Calculated properties

| compound | space group | case | theory | remark | result | experiment |
|---|---|---|---|---|---|---|
| NiGeS3 | C2/m | holes | r²SCAN + spin-orbit coupling | The undoped crystal's own electrons and holes change the coefficient by 10 μV/K or more up to 10¹⁹ per cm³ at 900 K, and the second set's often at heavier doping and lower temperature too. Those values, of which some even have their sign reversed, hang on the gap, and on giving electrons and holes the same relaxation time. r2SCAN usually makes a gap too narrow | peak relaxation-time-normalized power factor at 300 K 12 ×10¹⁰ W/(m K² s); peak relaxation-time-normalized power factor at 600 K 18 ×10¹⁰ W/(m K² s); peak relaxation-time-normalized power factor at 900 K 19 ×10¹⁰ W/(m K² s) | - |
| strontium bismuth gold oxide Sr2BiAuO6 | No. 12 | - | r2SCAN meta-GGA | - | electronic part of the relative permittivity (εel) 4.95; lattice contribution to the permittivity ε_latt 10.3; index of refraction 2.23; birefringence δ 0.280; below-gap reflectance 0.144; high-frequency polarizability α∞ 20.5 Å³ per formula unit | - |
| DySI | No. 59 | T/K = 300 | r²SCAN+rVV10 | - | cubic anharmonicity of the forces at classical thermal amplitudes as a percentage of the harmonic term 19; 100 × τ_4ph⁻¹/τ_total⁻¹ for heat-carrying modes 23; wave-like tunneling share of κL in percent 3 | - |
| Au4Al | P213 | - | r2SCAN meta-GGA | - | superconducting critical temperature Tc at μ* = 0.10 2.0 K; superconducting critical temperature Tc at μ* = 0.16 0.97 K | - |
| ilmenite silver bismuthate | - | mobile electrons | r²SCAN + spin-orbit coupling | The undoped crystal's own electrons and holes change the coefficient by 10 μV/K or more up to 10²⁰ per cm³ at 300 K, up to 10²⁰ at 600 K and up to 10²⁰ at 900 K, and the second set's often at heavier doping and lower temperature too. Those values hang on the overlap, and on giving electrons and holes the same relaxation time. r2SCAN can close a real gap. HSE06 gives these bands no gap | peak relaxation-time-normalized power factor at 300 K 2.5 ×10¹⁰ W/(m K² s); peak relaxation-time-normalized power factor at 600 K 5.6 ×10¹⁰ W/(m K² s); peak relaxation-time-normalized power factor at 900 K 8.9 ×10¹⁰ W/(m K² s) | - |
| zinc cobalt fluoride ZnCo3F8 | No. 21 | - | r²SCAN+U and HSE06 | - | total (electronic + ionic) dielectric constant 4.8 | - |
| BaCu(PO4)F | P212121 | - | r2SCAN meta-GGA | - | root mean square displacement (RMSD) of Ba along the crystallographic a axis at 298 K 0.103 Å; root mean square displacement (RMSD) of Ba along the crystallographic b axis at 298 K 0.093 Å; root mean square atomic displacement (Ba, ∥ c, 298 K) 0.087 Å; root mean square displacement (RMSD) of Cu along the crystallographic a axis at 298 K 0.090 Å; root mean square displacement (RMSD) of Cu along the crystallographic b axis at 298 K 0.078 Å; root mean square atomic displacement (Cu, ∥ c, 298 K) 0.083 Å | - |
| intermetallic Sc2Ni | No. 227 | - | r2SCAN meta-GGA | - | mean Sc on-site force constant 103 N/m; mean Ni on-site force constant 61 N/m | - |
| Y(CN2)F | No. 63 | - | r2SCAN meta-GGA | - | lattice vibrational free energy at 50 K 95 meV per atom; lattice vibrational free energy at 100 K 94 meV per atom; lattice vibrational free energy at 200 K 86 meV per atom; lattice vibrational free energy at 298 K 71 meV per atom; lattice vibrational free energy at 600 K -8 meV per atom; lattice vibrational free energy at 1000 K -163 meV per atom | - |
| As2Se2S | No. 166 | p-type conduction | HSE06 + spin-orbit coupling | - | Seebeck coefficient S at T = 300 K and doping concentration 1e+18 cm⁻³ 511 μV/K; Seebeck coefficient S at T = 300 K and doping concentration 1e+19 cm⁻³ 325 μV/K; Seebeck coefficient S at T = 300 K and doping concentration 1e+20 cm⁻³ 178 μV/K; Seebeck coefficient S at T = 300 K and doping concentration 1e+21 cm⁻³ 56 μV/K | - |
| SrBi2Ta2O9 (SBT) | No. 41 | - | r2SCAN meta-GGA | - | average electronic dielectric constant 5.11 | SrBi2Ta2O9 (Cmc21): electronic permittivity 5.3 |
| cobalt gold sulfide CoAuS2 | No. 194 | - | r2SCAN meta-GGA | - | Co-projected mean phonon frequency 273 cm^-1; Au-projected mean phonon frequency 77 cm^-1; S-projected mean phonon frequency 337 cm^-1 | - |
| KCaBr3 (potassium calcium bromide) | No. 62 | - | r²SCAN+rVV10 | - | formation energy from the elements -2.20 eV atom⁻¹ | - |
| copper platinum fluoride CuPt2F12 | No. 2 | - | r²SCAN+rVV10 | - | atomic volume 11.9 Å³/atom | - |
| AuSbO3 | No. 12 | p-type conduction | HSE06 + spin-orbit coupling | - | peak relaxation-time-normalized power factor at 300 K 4.3 ×10¹⁰ W/(m K² s); peak relaxation-time-normalized power factor at 600 K 12 ×10¹⁰ W/(m K² s); peak relaxation-time-normalized power factor at 900 K 21 ×10¹⁰ W/(m K² s) | - |
| MgNiGeO4 | No. 74 | - | r²SCAN+U and HSE06 | - | electronic part of the relative permittivity (εel) 3.61; lattice contribution to the permittivity ε_latt 4.64; index of refraction 1.90; birefringence δ 0.038; below-gap reflectance 0.096; high-frequency polarizability α∞ 7.78 Å³ per formula unit | - |
| pyrochlore cadmium pyroniobate | - | - | HSE06 hybrid DFT | - | electronic part of the relative permittivity (εel) 5.27; index of refraction 2.30; birefringence δ 0.000; below-gap reflectance 0.155; high-frequency polarizability α∞ 19.7 Å³ per formula unit | - |
| Zr2S | Pnnm | - | r2SCAN meta-GGA | - | Zr-projected mean phonon frequency 167 cm^-1; S-projected mean phonon frequency 273 cm^-1 | - |
| potassium nickel sulfide K2Ni3S4 | No. 70 | p-type conduction | r²SCAN + spin-orbit coupling | The undoped crystal's own electrons and holes change the coefficient by 10 μV/K or more up to 10¹⁸ per cm³ at 600 K and up to 10¹⁹ at 900 K, and the second set's often at heavier doping and lower temperature too. Those values, of which some even have their sign reversed, hang on the gap, and on giving electrons and holes the same relaxation time. r2SCAN usually makes a gap too narrow. HSE06 gives these bands a gap of 2.20 eV | Seebeck coefficient S at T = 600 K and doping concentration 1e+18 cm⁻³ 726 μV/K; Seebeck coefficient S at T = 600 K and doping concentration 1e+19 cm⁻³ 550 μV/K; Seebeck coefficient S at T = 600 K and doping concentration 1e+20 cm⁻³ 352 μV/K; Seebeck coefficient S at T = 600 K and doping concentration 1e+21 cm⁻³ 153 μV/K | - |
| bismuth telluride Bi10Te3 | No. 166 | - | r²SCAN+rVV10 | - | lattice vibrational free energy at 50 K 11 meV per atom; lattice vibrational free energy at 100 K 1 meV per atom; lattice vibrational free energy at 200 K -37 meV per atom; lattice vibrational free energy at 298 K -86 meV per atom; lattice vibrational free energy at 600 K -283 meV per atom; lattice vibrational free energy at 1000 K -604 meV per atom | - |
| manganese iron titanium oxide MnFeTi2O6 | No. 1 | - | r²SCAN+U | - | mean Mn on-site force constant 137 N/m; mean Fe on-site force constant 145 N/m; mean Ti on-site force constant 366 N/m; mean O on-site force constant 198 N/m | - |
| BeS (beryllium sulphide) | No. 160 | - | r2SCAN meta-GGA | - | atomic volume 14.4 Å³/atom | - |
| AlF3 (aluminum trifluoride) | No. 63 | p-type conduction | r²SCAN + spin-orbit coupling | The holes are so heavy that they may hop rather than move in bands, which the calculation assumes | Seebeck coefficient S at T = 900 K and doping concentration 1e+18 cm⁻³ 857 μV/K; Seebeck coefficient S at T = 900 K and doping concentration 1e+19 cm⁻³ 659 μV/K; Seebeck coefficient S at T = 900 K and doping concentration 1e+20 cm⁻³ 461 μV/K; Seebeck coefficient S at T = 900 K and doping concentration 1e+21 cm⁻³ 263 μV/K | - |
| cesium copper iodide CsCu2I3 | No. 63 | - | r²SCAN+rVV10 | has imaginary modes | most imaginary phonon frequency -40 cm^-1; upper limit of the phonon spectrum 158 cm^-1; frequency of the uppermost LO branch as q → 0 158 cm^-1 | - |